Calculated properties

r²SCAN+rVV10 predicts that the reaction O-H* + Hf(NMe2)4 → O-Hf(NMe2)3* + HNMe2 (Hf(NMe2)4 = tetrakis(dimethylamido)hafnium) at a full inhibitor layer of dichlorodimethylsilane (bound by SiMe2Cl2 + H* → SiC2H6Cl* + HCl; 2.8 per nm²), less one molecule per cell, on a-SiO2 slab with 4.1 surface OH per nm² (lateral cell area: 1.45 nm²) (remark: not checked against measurements; from a constrained structure, not a true saddle; one patch of a glass that a learned potential made; the slab has a lower form) has a saddle-point energy relative to the isolated reactants of -0.75 eV and an activation barrier from the adsorbed state of 0.06 eV.
r²SCAN+rVV10 predicts that the reaction N-H* + MoCl5 → N-MoCl4* + HCl at a full inhibitor layer of trichloro(propyl)silane (bound by Si(nPr)Cl3 + H* → SiC3H7Cl2* + HCl; 2.6 per nm²) on amorphous Si3N4 with 4.3 NH2 and 4.3 NH per nm² (1.16 nm² cell) (remark: not checked against measurements; from a constrained structure, not a true saddle; its edge-sharing tetrahedra may be unusually reactive; one patch of a glass that a learned potential made; the slab has a lower form) has a saddle-point energy relative to the isolated reactants of 1.11 eV, an activation barrier from the adsorbed state of 1.87 eV and a TS energy on the inhibited surface relative to that on the uninhibited surface, each at its best site of 2.10 eV.
optB88-vdW//r²SCAN+rVV10 gives the reaction MoCl5 → MoCl4* + Cl* at a full inhibitor layer of 1,2-ethanedithiol (bound by ethanedithiol → C2H4* + 2 S* + H2; 2.0 per nm²), less one molecule per cell, on W(110) (clean surface) (lateral cell area: 1.48 nm²) (remark: not checked against measurements; the inhibitors move aside, over an unknown barrier) a saddle-point energy relative to the isolated reactants of -4.63 eV, an activation barrier from the adsorbed state of 0.36 eV, a TS energy on the inhibited surface relative to that on the uninhibited surface, each at its best site of 1.36 eV and a ΔE, separated reactants → adsorbed products of -5.70 eV.
rev-vdW-DF2//r²SCAN+rVV10 gives the reaction MoO2Cl2 → MoO2Cl* + Cl* at a full inhibitor layer of ethanol (bound by EtOH + OH* → C2H5O* + H2O; 5.9 per nm²) on a-HfO2 slab with 6.7 surface OH per nm² (lateral cell area: 1.19 nm²) (remark: not checked against measurements; one patch of a glass that a learned potential made) a saddle-point energy relative to the isolated reactants of 0.83 eV, an activation barrier from the adsorbed state of 1.29 eV, a TS energy on the inhibited surface relative to that on the uninhibited surface, each at its best site of 2.17 eV and a ΔE, separated reactants → adsorbed products of 0.73 eV.
optB88-vdW//r²SCAN+rVV10 predicts that the reaction Hf(NEtMe)4 → C12H31HfN4* + H* (by C-H scission; Hf(NEtMe)4 = tetrakis(ethylmethylamido)hafnium) at a full inhibitor layer of butanethiol (bound by BuSH → C4H9S* + ½ H2; 5.7 per nm²), less one molecule per cell, on Ru(0001) (clean surface) (lateral cell area: 1.57 nm²) (remark: not checked against measurements) has a saddle-point energy relative to the isolated reactants of 1.11 eV, an activation barrier from the adsorbed state of 2.12 eV, a TS energy on the inhibited surface relative to that on the uninhibited surface, each at its best site of 3.73 eV and a ΔE, separated reactants → adsorbed products of 0.63 eV.
ωB97M-V//r²SCAN+rVV10 gives the reaction O-[C4H12NSi]* + AlMe2(OiPr) → O-AlMe(OiPr)* + [C4H12NSi]Me (AlMe2(OiPr) = isopropoxodimethylaluminium) at a full inhibitor layer of bis(dimethylamino)dimethylsilane (bound by SiMe2(NMe2)2 + H* → SiC4H12N* + C2H7N; 1.8 per nm²) on a-Al2O3 slab with 7.2 surface OH per nm² (lateral cell area: 1.11 nm²) (remark: not checked against measurements; one patch of a glass that a learned potential made; the slab has a lower form) a saddle-point energy relative to the isolated reactants of 0.63 eV, an activation barrier from the adsorbed state of 2.60 eV, a ΔE, separated reactants → adsorbed products of -1.29 eV and a ΔE_r for non-interacting reactants going to non-interacting products of 0.16 eV.
rev-vdW-DF2//r²SCAN+rVV10 predicts that the reaction HfCp(NMe2)3 → C11H22HfN3* + H* (by C-H scission; HfCp(NMe2)3 = (cyclopentadienyl)tris(dimethylamido)hafnium) at a full inhibitor layer of benzenethiol (bound by PhSH → C6H5S* + ½ H2; 5.4 per nm²) on bare Cu(111) (1.48 nm² cell) (remark: not checked against measurements; a surface atom is drawn up, over an unknown barrier; from a constrained structure, not a true saddle; its electronic state is in doubt) has a saddle-point energy relative to the isolated reactants of 2.97 eV, an activation barrier from the adsorbed state of 3.58 eV and a TS energy on the inhibited surface relative to that on the uninhibited surface, each at its best site of 3.31 eV.
optB88-vdW//r²SCAN+rVV10 gives the reaction MoCl5 → MoCl4* + Cl* at a full inhibitor layer of acetylacetone (enol) (bound by Hacac → C5H7O2* + ½ H2; 2.7 per nm²), less one molecule per cell, on bare Co(0001) (1.47 nm² cell) (remark: not checked against measurements) a saddle-point energy relative to the isolated reactants of -3.08 eV, an activation barrier from the adsorbed state of 1.24 eV and a ΔE, separated reactants → adsorbed products of -3.37 eV.